Within HSE06, Zn3Al (R-3m) (in the Au3Al lattice) is found to have a calculated band gap Eg of 0.0 eV.
Within HSE06, NaZn2GaO4 (I-42m) (ε_biax = +2% in the (110) plane) is found to have a calculated band gap Eg of 3.3 eV.
Within PBEsol+D3, LaAu2ZnGe (I-4m2) is found to have a calculated band gap Eg of 0.0 eV.
Within HSE06, NbRuN2 (Pmc2_1) is found to have a calculated band gap Eg of 0.0 eV.